Simulation summary

Crystal & System & Method & Remark & log10(k_1/s⁻¹), forward step, T = 200 °C & log10(k_1/s⁻¹), forward step, T = 300 °C & log10(k_1/s⁻¹), forward step, T = 400 °C & log10 of the reactive sticking coefficient at 300 °C \\
\hline
the reaction SiF4* → SiF3* + F* on Mo(321) precovered with 16.2 Si per nm² & 1.11 nm² cell & harmonic transition-state theory on optB88-vdW//rev-vdW-DF2 & the same calculation in rev-vdW-DF2 missed its lab check on clean surfaces' barriers & -0.3 & 1.8 & 3.3 & -10.4 \\